DFT results

a calculation of effective masses (r2SCAN on HSE06's structure, without spin-orbit coupling) gives ZrGeO4 in I41/a a splitting between the top two valence bands at the VBM of 0.00 eV.